Calculations on Sn2InPd in Cmce, no. 64 with r²SCAN+rVV10 yield a shear modulus of 35 GPa and a Young's modulus of 92 GPa.
With Boltzmann equation in r²SCAN, with Al's mass set to 69.7, we obtain for Al2SiO5 in Pnnm, no. 58 (temperature: 300, mass of: Al, mass: 69.7) a share of the lattice thermal conductivity that is tunnelling between modes at 300 K by the Boltzmann equation in r2SCAN, with one element's mass changed of 4.84 %, a share of the heat-carrying phonons' scattering that is by four-phonon collisions at 300 K by the Boltzmann equation in r2SCAN, with one element's mass changed of 7.2 %, a free path beyond which half of the heat is carried at 300 K by the Boltzmann equation in r2SCAN, with one element's mass changed of 89.0 nm, a lattice thermal conductivity along a at 300 K by the Boltzmann equation in r2SCAN, with one element's mass changed of 7.51 W/(m K), a lattice thermal conductivity along b at 300 K by the Boltzmann equation in r2SCAN, with one element's mass changed of 11.36 W/(m K) and a lattice thermal conductivity along c at 300 K by the Boltzmann equation in r2SCAN, with one element's mass changed of 12.53 W/(m K).
With Ziman's formula (on r²SCAN's electron-phonon coupling, with PBEsol's spin-orbit correction), we obtain for La3As2Te in P-3m1, no. 164 a rise of the phonon-limited resistivity with temperature at 300 K in r2SCAN, with any correction for spin-orbit coupling of 0.354 % per K.
With r²SCAN+rVV10, we obtain for a (01-15)-oriented Mg2BaLi2Ge2 surface in R-3m, no. 166 a work function of 2.97 eV.
With r²SCANh, we obtain for ZnLuRbSe3 in Cmcm, no. 63 (remark: without LO-TO splitting) a highest zone-center phonon of 240 cm⁻¹.
With r2SCAN meta-GGA, we obtain for TiHf2O6 in P4_2/mnm, no. 136 a density of 7.82 g/cm³, an energy above competing phases of 50 meV/atom and a cohesive energy of 7.42 eV/atom.
Calculations on Al4Ag3 in R-3m, no. 166 with r²SCAN+D4 yield a volume of 16.2 Å³ per atom.
Calculations on stannite Cu2CdSiTe4 in I-42m with r²SCANh yield a formation energy of -0.29 eV per atom.
With r²SCAN+U, we obtain for Al2Mn3O8 in C2/m, no. 12 a volume of 10.2 Å³ per atom.
Calculations on K2NiF4-type FeSr2O4 with r2SCAN meta-GGA yield a least plasma energy over polarisations of 0.65 eV, a ratio of the second-greatest to the greatest of the three principal plasma energies of 1, a share of sunlight that a flat surface absorbs of 67 %, a transmittance of daylight through a film 10 nm thick of 69 %, a plasmonic quality −ε1/ε2 at 633 nm of 0.00 and a reflectance at 633 nm of 15 %.
With TASK, we obtain for Mg4ZnSe5 in I-4 a computed excess of the least direct gap over the band gap in TASK of 0.00 eV.
Calculations on a (111)-oriented SnZr2Y surface in Fm-3m, no. 225 with r2SCAN meta-GGA (remark: perhaps lowered by a distortion) yield a surface energy of 1.00 J/m².
Calculations on Ir2SrO6 in P-31m, no. 162 with r²SCAN+DMFT at 600 K (remark: with mostly assumed scattering) yield a paramagnet's electronic thermal conductivity at 600 K by DMFT of 2.9 W/(m K).
Calculations on Be2Y2SiO7 in P-42_1m, no. 113 with a fit to the RPA's screening (on r²SCAN's bands) yield an inverse range of the screening of 1.46 Å⁻¹.
Calculations on FeMg3Ge2O8 in Pmc2_1, no. 26 with r²SCAN+U, with HSE06's ε∞ yield a highest vibration at Γ, with the longitudinal shift of 862 cm⁻¹ and a polar coupling factor 1/ε∞ − 1/ε0 of 0.195.
With HSE06 hybrid DFT, we obtain for AlInCu2Se4 in I-4, no. 82 a computed band gap of 1.50 eV.
Calculations on a (01-11)-oriented hexagonal Sb2Te surface in P-3m1, no. 164 with r²SCAN+rVV10 yield a surface energy of 0.47 J/m².
With r²SCAN+rVV10, we obtain for a (013)-oriented Hf2RbSe6 surface in Immm, no. 71 a surface energy of 0.38 J/m².
Calculations on Au2GeF8 in P-1, no. 2 with r²SCAN+rVV10 yield a formation energy of -1.74 eV per atom.
With r2SCAN meta-GGA, we obtain for PtFeZr4 in I422, no. 97 a largest atomic moment of 2.56 μB, a magnetisation of 0.22 T, a size of the spin polarisation at Fermi level of 22 % and a lead of parallel spins over the best other order of 11 meV per magnetic atom.
With r²SCAN, from the optical spectrum, we obtain for Pt3Te2 in Cmcm, no. 63 a plasma energy of the free electrons of 4.87 eV.
Calculations on LiV(PO4)F in P-1 with Meep, on r²SCAN+U with the gap of HSE06 yield a wire-grid extinction ratio at 193 nm of 3.6 dB and a wire-grid transmittance at 193 nm of 76 %.
With r²SCAN+rVV10, we obtain for a (10-14)-oriented Sm-type Tb surface a surface energy of 1.20 J/m².
Calculations on Sr2NiSi in P21/m with r2SCAN meta-GGA (remark: the magnetic order is undecided) yield a largest atomic moment of 0.17 μB, a magnetisation of 0.00 T, a size of the spin polarisation at Fermi level of 52 % and a lead of parallel spins over the best other order of 3 meV per magnetic atom.
With r2SCAN meta-GGA, we obtain for BeCu2GeTe4 in I-42m, no. 121 a shear modulus of 29 GPa and a Young's modulus of 74 GPa.
Calculations on NaAs in P2_1/c, no. 14 with HSE06 with spin-orbit coupling yield an excess of the least direct gap over the band gap by HSE06 with spin-orbit coupling of 0.04 eV and a narrowing of HSE06's band gap by spin-orbit coupling of 0.01 eV.
Calculations on GaSiO3 in P-31m, no. 162 with r²SCANh yield a formation energy of -2.49 eV per atom.
With r²SCAN+U with the gap of HSE06, with independent particles, we obtain for Ti2Fe4O9 in Cc, no. 9 a film's extinction coefficient k at 365 nm of 0.48 and a film's refractive index n at 365 nm of 2.56.
With r²SCAN+rVV10, we obtain for GaHf2C in P6_3/mmc, no. 194 a density of 11.33 g/cm³, an energy above competing phases of 23 meV/atom, a cohesive energy of 6.89 eV/atom and a states at Fermi level of 0.25 per eV per atom.
Calculations on CrMgBaF7 in P2_1/c, no. 14 with r²SCAN+U yield a shear modulus of 34 GPa and a Young's modulus of 87 GPa.
Calculations on ZrHf2N4 in Cmcm, no. 63 (temperature: 300, mass of: N, mass: 100.0) with Boltzmann equation in r²SCAN, with N's mass set to 100 yield a mean lattice thermal conductivity at 300 K by the Boltzmann equation in r2SCAN, with one element's mass changed of 6.61 W/(m K), a lattice thermal conductivity in its best direction at 300 K by the Boltzmann equation in r2SCAN, with one element's mass changed of 9.66 W/(m K), a lattice thermal conductivity in its worst direction at 300 K by the Boltzmann equation in r2SCAN, with one element's mass changed of 4.11 W/(m K), a ratio of the best direction's lattice thermal conductivity to the worst's at 300 K by the Boltzmann equation in r2SCAN, with one element's mass changed of 2.35, a mean lattice thermal conductivity with one isotope of each element at 300 K by the Boltzmann equation in r2SCAN, with one element's mass changed of 6.64 W/(m K) and a mean width of the phonons, as a share of their frequency, at 300 K by the Boltzmann equation in r2SCAN, with one element's mass changed of 1.48 %.
With r2SCAN meta-GGA, we obtain for Bi4Nd5Te in I4/m, no. 87 a phonon-limited resistivity at 300 K of 28.9 μΩ cm.